DFT results

Formula  Space group  System  Theory  Remark  Result  lab value
ordered Ta₀.₅Nb₀.₅P  Imm2, No. 44  under -2% of biaxial strain in the (001) plane ({001} on the underlying tetragonal axes)  DFT-PBE  -  calculated electronic gap between occupied and empty levels 0.000 eV  -
CuGaSSe  Cc, No. 9  under +0.75% of biaxial strain in the (001) plane ({001} on the underlying tetragonal axes)  DFT-PBE  -  calculated widest DOS gap near the Fermi level EF 0.306 eV; calculated electronic gap between occupied and empty levels 0.306 eV  unstrained CuGaSSe (I-42d): optical gap = 1.92 eV (absorption)
ordered PbSe₀.₂₅S₀.₇₅  Pm3̄m, No. 221  -  PET-OMat-S (machine-learned potential)  -  atomic volume 27.9 A^3/atom  -
alpha-quartz germania  -  (0001) surface plane, 7.7 Å film  HSEsol  -  calculated minimum direct band gap 4.232 eV  bulk GeO2 (hexagonal, quartz type, P3121): band gap = 6.6 eV
ordered Hf₀.₅Zr₀.₅O₂  P4̄2₁m, No. 113  neutral V(Zr), 24-atom cell, from the pure elements  DFT-PBEsol  -  formation energy 16.93 eV  -
In₂GaPAs₂  P3m1, No. 156  Pb(In) (next to 3 As and 1 P), 1 in 8  PBE+D3(BJ)  doubtful: it includes the strain energy of another functional's geometry  substitutional energy 1.22 eV  -
HfTaC2  P4/mmm  -  DFT-PBEsol  -  bulk modulus B 301 GPa  -
4H-silicon carbide  P6₃mc, No. 186  (101̄0) surface plane, 5.4 Å film, hydrogen-capped  HSEsol  -  calculated E_gap 4.11 eV  bulk SiC (4H, P63mc): band gap = 3.27 eV (298 K)
TiNbC₂  R3̄m, No. 166  (101̄0) surface plane, 4.5 Å film  PET-MAD-S 1.6 (machine-learned potential)  -  γ_surf 4.12 J/m²  -
LiAg2Br3  Cmmm  (010) surface, 8.4 Å film  WC  -  CBM depth below vacuum 3.90 eV  -
Be₃Cu  C2/m, No. 12  (001) surface plane, 12.8 Å film  DFT (LDA)  -  D(E) averaged from about 0.2 eV below to about 0.2 eV above EF 0.180 states/eV per atom  -
Sc₂In₃Al₃N₈  Cmm2, No. 35  neutral V(Al) (site 2 of 2), 32-atom cell  DFT-PBE  doubtful: the moment doesn't fit the electron count, so bands are partly filled on this k-mesh  total spin moment per cell 1.744 μB; largest local magnetic moment (spin contribution) 0.445 μB  -
B₄AlSb₂As₃  Imm2, No. 44  -  PET-OMAD-S (machine-learned potential)  -  longitudinal wave velocity of the polycrystalline aggregate 6.082 km s⁻¹; transverse elastic wave velocity in the polycrystal 3.675 km s⁻¹; Debye characteristic temperature from elastic data 471.0 K  -
BaCuZnAs₂  I4̄m2, No. 119  Hf(Ba), 1 in 5  PET-OMat-S (machine-learned potential)  -  substitutional energy 1.21 eV  -
laurionite-type HPbOBr  -  (100) surface plane, 7.3 Å film  DFT (LDA)  -  calculated minimum direct band gap 3.108 eV  -
ordered In₀.₂Ga₀.₈N  I4̄, No. 82  neutral Gaᵢ, 30-atom cell, from the pure elements  PET-OMat-S (machine-learned potential)  -  formation energy 6.33 eV  -